Calculated properties

compound & symmetry & system & method & theoretical band gap [eV] \\
\hline
CdI2-type iron dibromide & - & 2D sheet, 2-layer-thick film & r2SCAN & 0.00 \\
Hf2Ti4SiGeO16 & I222, No. 23 & - & HSE06 & 3.89 \\